First-principles data

rev-vdW-DF2 on r²SCAN+rVV10 geometries predicts that the reaction P-O + CH3OH → P-OCH3 + H-O of one molecule with one P-O bond in phosphosilicate glass (PSG) with P:Si = 1:8 (Si32P4O74 model) (for one 1.59 Å P–O bond selected for low product energy, attacked P coordinated by 4 O, leaving O by 2 P, P–O–P angle 132°) (remark: not checked against measurements; the glass is a bond-switching model) has an encounter complex energy relative to the infinitely separated molecule and glass of 0.06 eV.
PBE0-D3(BJ) on r²SCAN+rVV10 geometries predicts that the reaction P-O + CH3OH → P-OCH3 + H-O of one molecule with one P-O bond in B- and P-doped silica glass with B:P:Si = 3:2:14 (simulated as Si28B6P4O75) (at a representative 1.59 Å P–O bond, attacked P coordinated by 4 O, leaving O by 1 P and 1 Si, P–O–Si angle 129°) (remark: not checked against measurements; the glass is a bond-switching model) has an encounter complex energy relative to the infinitely separated molecule and glass of 0.13 eV.
r²SCAN+rVV10 predicts that the reaction S-S + HBr → S-Br + H-S of one molecule with one S-S bond in GeS2 in the amorphous state (at one 2.06 Å bond picked as typical, with the attacked S bonded to 2 S, and the leaving S to 1 S and 1 Ge at an angle of 96° to the bond) (remark: not checked against measurements; a learned potential made the glass) has an encounter complex energy relative to the infinitely separated molecule and glass of -0.10 eV.
rev-vdW-DF2 on r²SCAN+rVV10 geometries gives the reaction Si-CH3 + HBr → Si-Br + CH4 of one molecule with one Si-CH3 bond in a-SiC:H (42 at.% H, Si40C44H60) (at a representative 1.89 Å Si–C bond, with the attacked Si coordinated by 4 C, and the leaving C by 3 H and 1 Si at 111°, 111° and 112° to that bond) (remark: not checked against measurements; the glass is a bond-switching model) an encounter complex energy relative to the infinitely separated molecule and glass of 0.85 eV.
r²SCAN on r²SCAN+rVV10 geometries gives the reaction Si-O + CH3OH → Si-OCH3 + H-O of one molecule with one Si-O bond in organosilicate glass (SiCOH) with 25% of its bridges as Si-CH2-Si (Si32C16O48H32 model) (r(Si–O) = 1.64 Å, θ(Si–O–Si) = 135°, one bond selected for low E_product, attacked Si CN = 3 (O) + 1 (C), leaving O CN = 2 (Si)) (remark: not checked against measurements; the glass is a bond-switching model) an encounter complex energy relative to the infinitely separated molecule and glass of -0.15 eV.
PBE0-D3(BJ) on r²SCAN+rVV10 geometries predicts that the reaction Ga-O + NH3 → Ga-NH2 + H-O of one molecule with one Ga-O bond in InGaZnO4 in the amorphous state (at a representative 1.84 Å Ga–O bond, with the attacked Ga coordinated by 4 O, and the leaving O by 2 Ga and 1 Zn at 118° and 122° to that bond) (remark: not checked against measurements; a learned potential made the glass; other bonds change too; the search is unsure in glasses with a metal) has an encounter complex energy relative to the infinitely separated molecule and glass of 0.27 eV.